Relaxed structures from a DFT study of Al on Hf's site next to Y on Zr's site in HfZrO4 (Pc); polar orthorhombic phase, Hf and Zr in alternate (001) planes

They can include metastable forms, forms that only their symmetry keeps from distorting, and reference structures, such as a clean host or a free molecule. Many lattices were held, and may come from another functional. Learned potentials proposed many of the starting structures, and made any amorphous part.

A supercell with the defect (1 Al, 23 Hf, 96 O, 1 Y and 23 Zr atoms, charge -2), relaxed in r2SCAN:
144
Lattice="-5.2731 -10.1022 5.0861 -5.25 5.0511 -10.1482 5.2808 -5.0511 -10.1641" pbc="T T T"
Zr -0.11 -1.112 -17.853
O -1.361 -4.85 -16.486
O -1.363 0.206 -16.54
O -0.702 -2.181 -15.98
Hf 0.188 -3.86 -15.252
Hf -2.418 -1.154 -15.255
Hf -2.444 -6.211 -15.23
Al -4.915 -8.794 -15.024
O -1.184 -4.855 -13.962
O -3.813 -0.199 -13.967
O -1.182 0.196 -13.992
O -3.803 -5.237 -13.924
O -4.538 -7.931 -13.386
O -1.92 -7.216 -13.421
O -4.553 -2.883 -13.403
O 0.666 -2.887 -13.444
O -1.935 -2.159 -13.441
Zr -2.741 -8.912 -12.674
Zr -5.373 -6.245 -12.662
Zr -0.143 -6.24 -12.692
Zr -2.762 -3.855 -12.676
Zr 2.473 -3.88 -12.713
Zr -0.134 -1.18 -12.708
Zr -2.784 1.191 -12.705
O 3.685 -5.047 -11.583
O -4.015 -10.293 -11.415
O -1.377 -9.935 -11.415
O -4.029 -5.238 -11.375
O 1.146 -5.228 -11.401
O -1.427 -4.871 -11.394
O -4.029 -0.182 -11.404
O -1.402 0.19 -11.429
O -3.334 -7.908 -10.854
O -0.727 -7.266 -10.868
O 1.883 -2.857 -10.893
O -3.353 -2.846 -10.865
O -0.733 -2.199 -10.897
O -3.355 2.229 -10.901
O -5.951 -7.24 -10.824
O -5.967 -2.193 -10.844
Hf -5.055 -8.935 -10.152
Hf 2.816 -6.209 -10.183
Hf 0.168 -3.87 -10.159
Hf -2.445 -1.164 -10.165
Hf -5.077 1.176 -10.151
Hf -2.425 -11.286 -10.143
Hf 0.187 -8.948 -10.135
Hf -2.44 -6.235 -10.128
Hf -5.086 -3.883 -10.131
O 4.172 -4.791 -9.042
O -3.835 -10.307 -8.894
O -1.237 -9.869 -8.901
O -3.816 -5.234 -8.867
O 1.461 -5.224 -8.897
O -6.452 -4.868 -8.857
O -1.181 -4.869 -8.876
O -3.806 -0.177 -8.884
O -6.424 0.196 -8.87
O -1.182 0.188 -8.915
O -1.97 -12.329 -8.401
O 0.719 -7.907 -8.353
O 3.357 -7.17 -8.35
O 0.713 -2.878 -8.361
O -1.919 -2.179 -8.373
O -4.541 2.211 -8.378
O -4.54 -7.942 -8.339
O -7.175 -7.237 -8.334
O -1.928 -7.211 -8.312
O -4.554 -2.877 -8.338
O -7.2 -2.165 -8.306
Zr -2.747 -8.959 -7.605
Zr 2.512 -8.886 -7.607
Zr -5.41 -6.254 -7.595
Zr -0.135 -6.235 -7.603
Zr -8.108 -3.874 -7.559
Zr -2.773 -3.861 -7.602
Zr 2.507 -3.866 -7.642
Zr -5.41 -1.186 -7.603
Zr -0.136 -1.179 -7.641
Zr -2.774 1.199 -7.613
Y -0.094 -11.378 -7.516
O -1.402 0.169 -6.375
O -4.04 -10.292 -6.347
O 1.312 -10.207 -6.269
O -1.415 -9.938 -6.255
O -4.044 -5.237 -6.319
O 1.234 -5.216 -6.339
O -6.693 -4.879 -6.307
O -1.409 -4.866 -6.32
O -4.034 -0.185 -6.334
O -9.42 -5.129 -6.249
O -3.348 -7.9 -5.792
O 1.903 -7.85 -5.803
O -5.99 -7.252 -5.784
O -0.714 -7.252 -5.793
O 1.93 -2.87 -5.778
O -3.362 -2.849 -5.807
O -5.999 -2.202 -5.784
O -0.717 -2.212 -5.841
O -3.357 2.193 -5.807
O -8.683 -2.82 -5.748
O -0.734 -12.496 -5.591
Hf -5.068 -8.935 -5.093
Hf 0.188 -8.927 -5.059
Hf -7.751 -6.199 -5.062
Hf -2.448 -6.231 -5.072
Hf -5.089 -3.877 -5.069
Hf 0.181 -3.862 -5.064
Hf -2.437 -1.171 -5.086
Hf -2.384 -11.365 -5.041
O -1.178 0.161 -3.872
O -3.82 -10.304 -3.825
O -1.167 -9.924 -3.774
O -9.068 -5.165 -3.804
O -3.817 -5.238 -3.803
O -6.445 -4.864 -3.798
O -1.187 -4.888 -3.806
O -3.835 -0.205 -3.817
O -4.561 -7.945 -3.281
O -7.204 -7.21 -3.274
O -1.923 -7.24 -3.279
O -4.574 -2.884 -3.274
O 0.684 -2.896 -3.259
O -1.922 -2.219 -3.335
O -1.963 -12.225 -3.155
Zr -2.769 -8.943 -2.552
Zr -5.403 -6.246 -2.535
Zr -0.153 -6.24 -2.529
Zr -2.778 -3.855 -2.527
Zr -0.156 -1.143 -2.495
O -4.024 -10.313 -1.256
O -1.403 -9.904 -1.23
O -4.052 -5.25 -1.241
O -1.424 -4.883 -1.246
O -3.343 -7.901 -0.77
O -5.995 -7.279 -0.743
O -3.38 -2.836 -0.747
O -0.747 -2.241 -0.724
Hf -2.445 -11.284 0.009
Hf -5.07 -8.947 -0.018
Hf -2.47 -6.238 0.021
O -3.822 -10.37 1.299
O -3.77 -5.164 1.256
O -4.494 -8.018 1.691
